Computed values

[r2SCAN+rVV10] Ta2O5 with an amorphous structure, reaction Ta-O + H2 → Ta-H + H-O of one molecule with one Ta-O bond, initial state with the molecule next to one typical site: 2.05 Å bond, target Ta with 6 O neighbors, leaving O with 3 Ta neighbors, angles to the bond 108° and 124° (remark: a learned potential made the glass): Bader atomic charge Q of the attacked tantalum centre = 2.92 e, partial charge (Bader) on the leaving O = -1.26 e, Bader charge on the attacking H atom of the molecule = -0.02 e, net Bader charge on the transferring H = 0.02 e